r2SCAN+rVV10 on r2SCAN geometries predicts that one impact of a neutral 35 eV Ar atom on pristine monoclinic HfO$_{2}$($\bar{1}$11) (incident along the normal, aimed at a point 0.1 Å from the highest atom, which is O, on a line that passes 0.10 Å from O at the top and 1.82 Å from Hf 0.9 Å below the top, slab at 0 K, at the moment of the greatest force on the projectile) (remark: not checked against measurements; one trajectory, not a mean) has a PE vs. resting slab + distant projectile of 14.71 eV.
r2SCAN+rVV10 on r2SCAN geometries gives one impact of a neutral 4 eV Xe atom on clean Pt(111) (configuration of maximum force on the projectile, approach at 45° from perpendicular, extrapolated incoming path passing two first-layer Pt atoms at 0.44 and 1.89 Å, target temperature 0 K) (remark: not checked against measurements; one trajectory, not a mean) a PE vs. resting slab + distant projectile of 1.09 eV.
PBEsol on r2SCAN geometries gives one impact of a neutral 35 eV Ar atom on bare silicon (100) with p(2×2) dimer buckling (θ$_{i}$ = 0° from the normal, aim point 0.1 Å off the topmost Si, impact parameter b = 0.10 Å (top Si) and 1.82 Å (Si, 1.4 Å deep), T$_{slab}$ = 0 K, at peak projectile force F$_{max}$) (remark: not checked against measurements; one trajectory, not a mean) a PE vs. resting slab + distant projectile of 13.24 eV.
PBEsol on r2SCAN geometries gives one impact of a neutral 14 eV Ar atom on (0001) surface of graphite (configuration of maximum force on the projectile, approach at 45° from perpendicular, extrapolated incoming path passing two first-layer C atoms at 1.90 and 1.47 Å, target temperature 0 K) (remark: not checked against measurements; one trajectory, not a mean) a PE vs. resting slab + distant projectile of 4.73 eV.
RPBE on r2SCAN geometries gives one impact of a neutral 25 eV Ar atom on clean W(110) (incident along the normal, aimed at a point 0.1 Å from the middle of the widest gap between the top atoms, on a line that passes 1.57 Å from W at the top and 1.73 Å from W at the top, slab at 0 K, at the moment of the greatest force on the projectile) (remark: not checked against measurements; one trajectory, not a mean) a PE vs. resting slab + distant projectile of 16.25 eV.